Computed values

Sr2CuSi2O7 (P-421m), K substituting for Sr, 1 in 8; DFT (PBEsol); net spin magnetisation per cell 5 Bohr magnetons; maximum local spin moment 0.720 Bohr magnetons
CsBaIrH6 (F-43m, no. 216), Pd_Ir defect, 1 in 8; DFT (PBEsol); net spin magnetisation per cell 1 Bohr magnetons; maximum local spin moment 0.147 Bohr magnetons
La2YLuO6 (P2_1/c, no. 14), Ba_La defect, 1 in 8; DFT (PBEsol) (remark: doubtful); net spin magnetisation per cell 0.871 Bohr magnetons; maximum local spin moment 0.066 Bohr magnetons
zinc-blende CdS (F-43m, no. 216), Ir_Cd defect, 1 in 16; r2SCAN+rVV10; net spin magnetisation per cell 3 Bohr magnetons; maximum local spin moment 1.563 Bohr magnetons